First-principles data

Compound  Case  Method  Remark  Result
dissociation of adsorbed Ru(dmpd)2 into adsorbed Ru(CH3C(CH)CHC(CH2)CH3)(dmpd) and adsorbed H on Ru(0001) carrying 3.8 preadsorbed NH per nm²  1.59 nm² cell, dmpd: 2,4-dimethylpentadienyl  RPBE//rev-vdW-DF2  the reactant is unbound in this method, so this means little  energy barrier for the surface reaction from the adsorbed initial state 0.38 eV
CHCHC* dissociation into C2H2* and C* on Rh(100)  -  optB88-vdW//rev-vdW-DF2  the same calculation in rev-vdW-DF2 missed its lab check  energy barrier for the surface reaction from the adsorbed initial state 0.41 eV
the reaction MoO2Br2* → MoO2Br* + Br* on Mo(110) precovered with 23.2 B per nm²  1.12 nm² cell  optB88-vdW//rev-vdW-DF2  the same calculation in rev-vdW-DF2 missed its lab check on clean surfaces' barriers; a ligand has nearly left the adsorbed molecule; the saddle has no imaginary mode on a rigid slab  energy barrier for the surface reaction from the adsorbed initial state 0.07 eV
CHOH* → HCO* + H* on the N-terminated ε-TaN(10-11) surface  -  r²SCAN+rVV10//rev-vdW-DF2  the same calculation in rev-vdW-DF2 missed its lab check  energy barrier for the surface reaction from the adsorbed initial state 0.46 eV
reaction CH3OH* → CH3* + OH* on Ir(111) precovered with 2.5 Me-amd per nm²  1.61 nm² cell, Me-amd: N,N'-dimethylacetamidinate  optB88-vdW//rev-vdW-DF2  the same calculation in rev-vdW-DF2 missed its lab check on clean surfaces' barriers; a lower path, on which other bonds change too, may exist  energy barrier for the surface reaction from the adsorbed initial state 2.06 eV; reverse activation energy relative to the separately adsorbed products 2.10 eV; transition-state energy referenced to the vapour-phase reactant 1.26 eV
CHOH(ads) → CH(ads) + OH(ads) on NiAl(100) with Al termination  -  r²SCAN+rVV10//rev-vdW-DF2  the same calculation in rev-vdW-DF2 missed its lab check  energy barrier for the surface reaction from the adsorbed initial state 0.03 eV
the reaction CH2CCHNH* → CH2CCHN* + H* on Al/Cu-terminated θ-CuAl2(101)  -  RPBE//rev-vdW-DF2  -  energy barrier for the surface reaction from the adsorbed initial state 2.00 eV
reaction CoCp(CO)2* → Co(CO)2* + (Cp)* on Co/Si-terminated CoSi(100) precovered with 5.1 CH3 per nm²  1.56 nm² cell  RPBE//rev-vdW-DF2  DFT didn't follow the whole path; the reactant is unbound in this method, so this means little  energy barrier for the surface reaction from the adsorbed initial state 1.22 eV
Co(CH2CHCH2)(CO)3* → Co(CH2CHCH)(CO)3* + H* on the Si-terminated CoSi2(111) surface with 6.1 CH2CHCH2/nm² preadsorbed  1.49 nm² cell  r²SCAN+rVV10//rev-vdW-DF2  the same calculation in rev-vdW-DF2 missed its lab check on clean surfaces' barriers; the surface itself rearranges  energy barrier for the surface reaction from the adsorbed initial state 2.31 eV; transition-state energy referenced to the vapour-phase reactant 1.60 eV
reaction Hf(N(CH3)2)CpN* → HfCpN* + N(CH3)2* on Hf/N-terminated HfN(100)  -  optB88-vdW//rev-vdW-DF2  the same calculation in rev-vdW-DF2 missed its lab check  energy barrier for the surface reaction from the adsorbed initial state 1.37 eV
the reaction cyclo[C(CHCH3)CHCHCHCH]* → cyclo[C(CHCH2)CHCHCHCH]* + H* on Ni/Si-terminated NiSi(010) (axes b < a < c)  -  optB88-vdW//rev-vdW-DF2  the same calculation in rev-vdW-DF2 missed its lab check  energy barrier for the surface reaction from the adsorbed initial state 1.45 eV; transition-state energy referenced to the vapour-phase reactant -1.56 eV
the reaction Al(N(CH3)2)3* → Al(N(CH3)2)2* + N(CH3)2* on Al-terminated RuAl(100) precovered with 1.9 Me-amd per nm²  1.61 nm² cell, Me-amd: N,N'-dimethylacetamidinate  optB88-vdW//rev-vdW-DF2  the same calculation in rev-vdW-DF2 missed its lab check on clean surfaces' barriers  energy barrier for the surface reaction from the adsorbed initial state 0.81 eV; transition-state energy referenced to the vapour-phase reactant -2.04 eV; E_TS(covered) − E_TS(clean), both relative to the gas phase 0.23 eV
bond cleavage in adsorbed MoOBr2 yielding MoOBr* + Br* on the Mo/Si termination of tetragonal MoSi2(110)  -  rev-vdW-DF2  this method missed its lab check  energy barrier for the surface reaction from the adsorbed initial state 0.74 eV